Simulation summary

compound  symmetry  case  theory  result
MnNiIr2  I4/mmm  193Ir Mössbauer spectrum  r²SCAN  Mössbauer quadrupole splitting of iridium 1.25 mm/s; principal component of the electric field gradient at the iridium site 8.13 ×10²¹ V/m²; asymmetry parameter η of the Ir EFG tensor 0.00
AuSnGeAs  R3m  Au-197 Moessbauer spectrometry  r2SCAN+rVV10  Mössbauer quadrupole splitting of gold -3.33 mm/s; principal component of the electric field gradient at the gold site -31.4 ×10²¹ V/m²; asymmetry parameter η of the Au EFG tensor 0.00